Calculated properties

Compound	Space group	Case	Method	Remark	Result
NaSrLaBr<sub>6</sub>	#143	-	DD-RSH-CAM	-	computed largest eigenvalue gap in the neighborhood of the Fermi level 6.426 eV; computed energy gap between occupied and unoccupied states 6.426 eV
ordered Mg<sub>0.5</sub>Cd<sub>0.5</sub>Se	#115	Sb<sub>Se</sub> center, site fraction 1/16	DD-r2SCANH	doubtful	computed largest eigenvalue gap in the neighborhood of the Fermi level 1.365 eV
GeAs2Te4	R-3m	Br substituting for Te (6-fold site), 1 in 16	rVV10	-	computed largest eigenvalue gap in the neighborhood of the Fermi level 0.278 eV; computed energy gap between occupied and unoccupied states 0.000 eV
ordered In<sub>0.4</sub>Ga<sub>0.6</sub>P<sub>0.6</sub>As<sub>0.4</sub>	#8	Mg<sub>Ga</sub> center (site 2 of 3), site fraction 1/9	hybrid DFT (HSE06)	-	computed largest eigenvalue gap in the neighborhood of the Fermi level 1.062 eV; computed energy gap between occupied and unoccupied states 0.000 eV
Sr<sub>4</sub>SnO<sub>6</sub>	#167	H<sub>i</sub> (q = 0) center, 44-atom supercell	hybrid DFT (HSE06)	-	computed largest eigenvalue gap in the neighborhood of the Fermi level 4.457 eV; computed energy gap between occupied and unoccupied states 0.000 eV
SrPbHf2O6	Amm2	Se substituting for O (site 4 of 4), 1 in 18	hybrid DFT (HSE06)	-	computed largest eigenvalue gap in the neighborhood of the Fermi level 4.044 eV; computed energy gap between occupied and unoccupied states 4.044 eV
MgCu<sub>2</sub>O<sub>4</sub>	#141	H<sub>i</sub> (q = 0) center, 28-atom supercell	hybrid DFT (HSE06)	doubtful	computed largest eigenvalue gap in the neighborhood of the Fermi level 0.793 eV
orthorhombic LaInO<sub>3</sub>	-	-	HLE17	-	computed largest eigenvalue gap in the neighborhood of the Fermi level 3.113 eV; computed energy gap between occupied and unoccupied states 3.113 eV
Hg2Mo2O7	P2/c	-	hybrid DFT (HSE06)	-	computed largest eigenvalue gap in the neighborhood of the Fermi level 3.178 eV; computed energy gap between occupied and unoccupied states 3.178 eV
ordered ZnSn<sub>0.5</sub>Si<sub>0.5</sub>N<sub>2</sub>	#82	V<sub>Sn</sub> (q = 0) center, 40-atom supercell	CAM-B3LYP	-	computed largest eigenvalue gap in the neighborhood of the Fermi level 4.764 eV; computed energy gap between occupied and unoccupied states 4.764 eV; total spin magnetic moment of the cell 4 Bohr magnetons; largest local spin magnetic moment μ<sub>spin</sub> 0.638 Bohr magnetons
In<sub>2</sub>Ga<sub>4</sub>P<sub>5</sub>As	#156	Pb<sub>Ga</sub> center (site 2 of 4), site fraction 1/16	sX-LDA	-	computed largest eigenvalue gap in the neighborhood of the Fermi level 0.202 eV; computed energy gap between occupied and unoccupied states 0.000 eV
ZnAl2GeN4	I-42m	Bi substituting for Zn, 1 in 5	OFR2	-	computed largest eigenvalue gap in the neighborhood of the Fermi level 1.519 eV; computed energy gap between occupied and unoccupied states 0.000 eV
Rb<sub>2</sub>ReFCl<sub>5</sub>	#107	V<sub>Re</sub> (q = 0) center, 36-atom supercell	DFT (r2SCAN)	-	computed largest eigenvalue gap in the neighborhood of the Fermi level 0.915 eV; computed energy gap between occupied and unoccupied states 0.000 eV
Pb<sub>2</sub>CdSe<sub>3</sub>	#164	V<sub>Se</sub> (q = 0) center (next to 6 Pb), 24-atom supercell	DSH	-	computed largest eigenvalue gap in the neighborhood of the Fermi level 0.495 eV; computed energy gap between occupied and unoccupied states 0.495 eV
PNO	#145	-	DFT-LDA	-	computed largest eigenvalue gap in the neighborhood of the Fermi level 5.376 eV; computed energy gap between occupied and unoccupied states 5.376 eV
ordered Ba<sub>0.25</sub>Sr<sub>0.5</sub>Ca<sub>0.25</sub>Te	#10	-	r2SCAN0	-	computed largest eigenvalue gap in the neighborhood of the Fermi level 3.250 eV; computed energy gap between occupied and unoccupied states 3.250 eV